Simulation summary

Within DFT-r2SCAN, an O atom (neighbours In at 2.09 Å (which has 5 O), In at 2.10 Å (5 O), In at 2.14 Å (5 O); 2.63 Å from the defect) at an O vacancy (charge +2; the missing O was bonded to 2 In and 2 Zn; nearest metals Zn at 2.2 Å, In at 2.4 Å, In at 2.4 Å, Ga at 3.0 Å and Zn at 3.5 Å) in amorphous InGaZnO4 (remark: such values missed their lab check; a learned potential made the glass; includes a lasting rearrangement of the glass) is found to have a ¹⁷O NMR quadrupolar coupling parameter C_Q of 4.13 MHz and an electric-field-gradient (EFG) asymmetry η of 0.27.